First-principles data

Compound; Case; Functional; Remark; Harmonic O-H stretching frequency [cm-1]; d(O–H) [Å]; Bader net charge on hydrogen [e]
H at an interstitial site in amorphous In-Ga-Zn oxide (In:Ga:Zn = 1:2:1 at. ratio); charge: -1, geometry: hydroxyl, O–Ga: 1.92 Å, O–Zn: 2.07 Å, H to next O: 2.02 Å; r2SCAN meta-GGA; "a learned potential made the glass; this method's wavenumbers just missed their lab check"; 3590; 0.971; 0.57
H interstitial defect in amorphous InGaZnO₄, cooling rate = 270 K/ps; hydrogen forming a hydroxyl on oxygen bound to Ga, In and Ga at 1.89, 2.27 and 2.31 Å, closest other O 1.67 Å from H, charge state +1; r2SCAN meta-GGA; "a learned potential made the glass; this method's wavenumbers just missed their lab check"; 2969; 1.002; 0.63
H at an interstitial site in amorphous Ga-Zn oxide (Ga:Zn = 1:1 at. ratio); charge: +1, geometry: hydroxyl, O–Ga: 1.87 Å, O–Zn: 2.00 Å, H to next O: 2.5 Å; r2SCAN meta-GGA; "a learned potential made the glass; this method's wavenumbers just missed their lab check"; 3750; 0.966; 0.60
interstitial H in amorphous In-Ga-Zn oxide (In:Ga:Zn = 5:1:3); charge +1, as a hydroxyl whose O is bonded to In at 2.11 Å, Zn at 2.13 Å, with the next O 1.62 Å from H; r2SCAN meta-GGA; "a learned potential made the glass; this method's wavenumbers just missed their lab check"; 2839; 1.008; 0.61
H at an interstitial site in amorphous In-Ga-Sn oxide (In:Ga:Sn = 4:1:1 at. ratio); charge +1 (hydroxyl), O–Ga bond length 1.96 Å, O–In 2.14 and 2.61 Å, H to next O 1.43 Å; r2SCAN meta-GGA; "a learned potential made the glass; this method's wavenumbers just missed their lab check"; 2388; 1.032; 0.62
interstitial H in amorphous Ga-Zn oxide (Ga:Zn = 1:2); charge -1, as a hydroxyl whose O is bonded to Zn at 1.93 Å, Zn at 2.00 Å, with the next O 1.95 Å from H; r2SCAN meta-GGA; "a learned potential made the glass; this method's wavenumbers just missed their lab check"; 3553; 0.973; 0.61
H at an interstitial site in amorphous In-Zn oxide (In:Zn = 5:1 at. ratio); +1 charge state, OH with O bonded to In×3 (2.24/2.27/2.33 Å), d(H···O) = 1.65 Å to the next O; r2SCAN meta-GGA; "a learned potential made the glass; this method's wavenumbers just missed their lab check"; 2870; 1.007; 0.59
H at an interstitial site in amorphous In-Zn oxide (In:Zn = 2:1 at. ratio); -1 charge state, OH with O bonded to In×3 (2.19/2.29/2.43 Å), d(H···O) = 1.66 Å to the next O; r2SCAN meta-GGA; "a learned potential made the glass; this method's wavenumbers just missed their lab check"; 3019; 1.000; 0.61